Computed values

[PBEsol] SnSi8C(11-20) surface [R3m, No. 160], 5.6 Å thick: computed electronic band gap = 0.0 eV
[MS2] Ti4IrAg [P4/mmm, No. 123]: computed electronic band gap = 0.0 eV